Calculated properties

## LiCuSb [P4/nmm]
DFT (r2SCAN) results
average volume per atom: 18.0 Å³/atom

## orthorhombic ZnAlSbTe [Pca21]
DFT (r2SCAN) results
theoretical E_gap: 1.68 eV